DFT results

Within PBEsol, CdMg2ZnO4 [Pm] is found to have a hole effective mass (harmonic mean over directions) of 1.027 m0, a shear modulus (VRH average) of 35.23 GPa, a polycrystalline Young's modulus (Hill) of 96.34 GPa, a highest zone-center phonon frequency of the computed cell of 587.5 cm^-1, a mixing energy relative to CdZn$_3$O$_4$ and CdMg$_3$O$_4$ in the Pm structure of -2.623 meV/atom and a Poisson's ratio from the Hill-averaged bulk and shear moduli of 0.367.

Within PBE+SOC, CsRbPtI$_6$ [F-43m] (remark: doubtful: the gap is so narrow that the bands may be inverted) is found to have a hole effective mass (harmonic mean over directions) of 0.793 m0.

An ultrathin sheet of InTe [R3m] (2-layer slab) was studied in PBE+D3, where its hole effective mass (harmonic mean over directions) equals 1.052 m0.

Within rev-vdW-DF2, a sheet of GaSe [C2/m] (3 layers) is found to have a hole effective mass (harmonic mean over directions) of 1.108 m0.

Within PBEsol+D3, Al$_4$B$_2$P$_5$N [P1] is found to have a hole effective mass (harmonic mean over directions) of 0.426 m0.

BiSbSe$_2$Te [R3m] was studied in PBE, where its hole effective mass (harmonic mean over directions) equals 0.124 m0.

Within PBEsol, Sc$_3$In$_2$GaN$_6$ [P3m1] is found to have a hole effective mass (harmonic mean over directions) of 0.585 m0, a shear modulus (VRH average) of 44.30 GPa, a polycrystalline Young's modulus (Hill) of 120.0 GPa, a second-order elastic constant C$_{11}$ of 229.0 GPa, a second-order elastic constant C$_{12}$ of 127.0 GPa and a second-order elastic constant C$_{13}$ of 122.2 GPa.

CsPbIBr$_2$ [P4/mmm] was studied in GLLB-SC, where its hole effective mass (harmonic mean over directions) equals 0.189 m0.